First-principles data

P212121 Rb2S5(001) on C2/m HgCdO2(100) / r²SCAN+rVV10 / interfacial work of separation 0.472 J/m^2 / shortest nearest-neighbour distance across the interface 2.86 angstrom / potential step due to the interface dipole -0.786 eV
Fm-3m Pt(111) on R-3m RbDyS2(10-14) / r²SCAN+rVV10 (remark: this method failed a lab check: work of separation) / interfacial work of separation 1.41 J/m^2
R-3m SrCN2(01-12) on I-42d CuGaSe2(110) / r²SCAN+rVV10 / interfacial work of separation 0.861 J/m^2 / shortest nearest-neighbour distance across the interface 2.06 angstrom / potential step due to the interface dipole -2.53 eV
cubic Si(110)/trigonal SrMg2As2(0001), coincidence cell 2 / r²SCAN+rVV10 / interfacial work of separation 1.02 J/m^2 / shortest nearest-neighbour distance across the interface 2.46 angstrom / potential step due to the interface dipole 1.56 eV
Fm-3m Rh(110) on I-4 BAsO4(100) / r²SCAN+rVV10 (remark: this method failed a lab check: work of separation) / interfacial work of separation 1.61 J/m^2
hexagonal MoP(10-10)/tetragonal ZnF2(100), coincidence cell 4 / r²SCAN+rVV10 (remark: this method failed a lab check: work of separation) / interfacial work of separation 0.351 J/m^2
rhombohedral RbSmO2(10-14)/tetragonal Ba3SiO5(112) / r²SCAN+rVV10 / interfacial work of separation 0.580 J/m^2 / shortest nearest-neighbour distance across the interface 2.54 angstrom / potential step due to the interface dipole 0.732 eV
rhombohedral Ca2AsI(0001)/hexagonal Na3As(0001) / r²SCAN+rVV10 / interfacial work of separation 0.181 J/m^2 / shortest nearest-neighbour distance across the interface 3.22 angstrom / potential step due to the interface dipole 0.494 eV
cubic ZrC(100)/hexagonal BaAgP(0001) / r²SCAN+rVV10 (remark: this method failed a lab check: work of separation) / interfacial work of separation 0.661 J/m^2
tetragonal MgF2(100)/tetragonal BaHfN2(001) / r²SCAN+rVV10 / interfacial work of separation 0.284 J/m^2 / shortest nearest-neighbour distance across the interface 2.78 angstrom / potential step due to the interface dipole 0.363 eV
Im-3 IrAs3(100) on F-43m TiPtSn(100), fit 2 / r²SCAN+rVV10 / interfacial work of separation 2.14 J/m^2 / shortest nearest-neighbour distance across the interface 2.50 angstrom / potential step due to the interface dipole 0.995 eV
rhombohedral PtCoO2(01-12)/orthorhombic Cu2MgSiS4(110) / r²SCAN+rVV10 (remark: this method failed a lab check: work of separation) / interfacial work of separation 0.762 J/m^2
Pnnm Pd2B(010) on I-42m Cu2CdGeTe4(001) / r²SCAN+rVV10 (remark: this method failed a lab check: work of separation) / interfacial work of separation 1.30 J/m^2
P-62m Yb3Si5(10-10) on P63/mmc Ru(10-10) / r²SCAN+rVV10 / interfacial work of separation 4.40 J/m^2 / shortest nearest-neighbour distance across the interface 2.37 angstrom / Φ(Yb3Si5) − Φ(Ru) -0.646 eV
tetragonal YSi2(001)/cubic Fe3Al(100) / r²SCAN+rVV10 / interfacial work of separation 4.37 J/m^2 / shortest nearest-neighbour distance across the interface 2.37 angstrom / Φ(YSi2) − Φ(Fe3Al) 0.556 eV
Fm-3m TaC(100) on P63/mmc AuSn(10-11) / r²SCAN+rVV10 / interfacial work of separation 1.65 J/m^2 / shortest nearest-neighbour distance across the interface 2.17 angstrom / Φ(TaC) − Φ(AuSn) -1.08 eV